Computed values

## orthorhombic AlPSe4 in No. 23
r2SCAN+rVV10 results
E(VB) − E(VB−1): 0.68 eV

## Na2TiPoO6 in R3
r2SCAN meta-GGA results
E(VB) − E(VB−1): 0.00 eV